Simulation summary

According to PBEsol+DMFT, Mg2NiCu (space group Fm-3m) has a long-time d-shell moment in the paramagnet (maximum over sites) of 0.062 μB, a largest equal-time local magnetic moment of any d shell of 0.847 μB and a quasiparticle mass enhancement of 1.138.